Calculated properties

## ScCuAsCl in R3m, rhombohedral, nanosheet, 1 layer
PBE+D3(BJ) results
cleavage energy: 0.4 J/m²

## orthorhombic GeS in Pnma, sheet, 2 layers
DFT-LDA results
cleavage energy: 0.5 J/m²